First-principles data

At the optB88-vdW level, a neutral Ir-on-Mg antisite in Mg3Y3IrCuZn (P3) (27-atom cell) shows a DOS near E<sub>F</sub> (about ±0.4 eV) of 0.725 states/eV per atom.
According to r²SCAN+D3(BJ)-ATM+SOC, the (111) surface of Ca<sub>2</sub>Rh (Fm-3m) (3.9 Å thick film) has a DOS near E<sub>F</sub> (about ±0.2 eV) of 0.761 states/eV per atom.
According to PET-OMat-S (machine-learned potential), a neutral H interstitial in Ta<sub>4</sub>CN (C2/m) (36-site supercell, all Δμ = 0 relative to the elemental phases) has a ΔE<sub>f</sub> of -0.02 eV.
According to r²SCAN+rVV10, an atomically thin sheet of NbAsSe<sub>5</sub> has a DOS near E<sub>F</sub> (about ±0.4 eV) of 0.331 states/eV per atom.
According to r²SCAN+rVV10, an atomically thin sheet of Ge<sub>3</sub>Te<sub>4</sub> (R-3m) (2 monolayers) (remark: doubtful) has a DOS near E<sub>F</sub> (about ±0.2 eV) of 0.565 states/eV per atom.
At the r2SCAN meta-GGA level, a neutral Pd vacancy in Y2Pd2Ga (P4/mbm) (30-atom cell) shows a DOS near E<sub>F</sub> (about ±0.4 eV) of 0.563 states/eV per atom.
According to r2SCAN meta-GGA, the (11-20) surface of Sc2Pd3Sn2 (R3m) (11.3 Å film) has a work function Φ of 3.99 eV.
According to optB86b-vdW, As on the Si site (6-fold site) in TiTaSi (P31m) (1 in every 9 substituted) (remark: doubtful: the average over energy may be far from the value at the Fermi level itself, and can even change the other way) has a DOS near E<sub>F</sub> (about ±0.4 eV) of 0.828 states/eV per atom.